Computed values

Calculations on ordered Sc0.25Al0.75N in R3m (-2.25% isotropic strain within the (11-20) plane) with DD-r2SCANH yield a calculated bandgap of 4.8 eV.

Calculations on KRuO3 in Pm-3m with PBEsol yield a volume of 11 A^3/atom.

With PBEsol, we obtain for MoVS2Se2 in P-6m2 (remark: doubtful: it includes the strain energy of another functional's geometry) a ΔHf of -0.8 eV/atom.

With LDA, we obtain for A15 Nb3Ir a mean density of states in a window of roughly ±0.2 eV centred on EF of 0.691 states/eV per atom.

With PBEsol, we obtain for Mo5Ni2 in C2/m (at 6 GPa) a mean density of states in a window of roughly ±0.2 eV centred on EF of 0.809 states/eV per atom.

Calculations on RbLiZrF6 in P312 with PBEsol yield a volumetric mass density of 3.216 g cm⁻³, an average nearest-neighbor distance of 2.107 Å, an a of 5.431 Å, a c of 6.017 Å and an average distance from the Zr site to its 6 nearest neighbors of 2.015 Å.

With Stillinger-Weber (force field), we obtain for Zn2Cd2S2SeTe in Ama2 an arithmetic mean of the Voigt and Reuss shear moduli of 33.24 GPa, a modulus of elasticity (Hill average) of 85.70 GPa, a highest phonon frequency at q = 0 for the cell used in the calculation of 417.6 1/cm, an energy difference ΔE with respect to the C2 ordered configuration of 10.57 meV per atom, a Poisson's ratio from the Hill-averaged bulk and shear moduli of 0.289 and a vL (polycrystal) of 4.653 km/s.

With r2SCAN+SOC, we obtain for Rh2MnIn in P4/mmm a magnetization M of 1.2 μB/atom.